First-principles data

crystal & space group & case & theory & quadrupolar coupling constant C$_{Q}$ of ¹¹⁵In [MHz] & net unpaired spin inside the atomic Voronoi polyhedron [electrons] \\
\hline
InGaZnO4 & P2/m & Al on Ga's site next to Zn on Ga's site, Ga and Zn ordered in rows, charge 0, spin 1/2, about Cs symmetry, nucleus: In with 6 O at 2.15 to 2.27 Å, 3.12 Å from the atom with the most spin & PBEsol on HSE06 geometries & 192 & -0.001 \\
c-indium sesquioxide & - & substitutional Cu impurity at the In site (CuIn), charge -1, spin 1/2, on the In site with 6 O at a mean 2.19 Å, about C2 symmetry, nucleus: In with 6 O at 2.15 to 2.23 Å, 3.29 Å from the atom with the most spin, mean of 2 alike & r²SCAN on HSE06 geometries & 92.2 & -0.001 \\